First-principles data

| crystal | method | remark | result |
|---|---|---|---|
| Pm-3m BaMoO3(100) on Pm-3m Ba3SnO(100) | r²SCAN+rVV10 | - | ideal work of separation (W$_{sep}$) 2.68 J/m^2; minimum distance across the interface d$_{min}$ 2.13 angstrom; Φ(BaMoO$_3$) − Φ(Ba$_3$SnO) 0.36 eV |
| α-Pt$_2$Si(100) on β-BaCu$_4$S$_3$(011) | r²SCAN+rVV10 | this method failed a lab check: work of separation | ideal work of separation (W$_{sep}$) 1.47 J/m^2 |
| hexagonal Pm(0001)/trigonal SrMg$_2$Sb$_2$(0001) interface | r²SCAN+rVV10 with HSE06 band edges | this method failed a lab check: a barrier's change between two metals on one substrate; 4f levels left out | Schottky barrier Φ$_n$ 0.38 eV; Schottky barrier Φ$_p$ 0.91 eV |
| cubic ThN(111)/cubic LaP(100) interface | r²SCAN+rVV10 with HSE06 band edges | this method failed a lab check: a barrier's change between two metals on one substrate | Schottky barrier Φ$_n$ -0.46 eV; Schottky barrier Φ$_p$ 0.53 eV |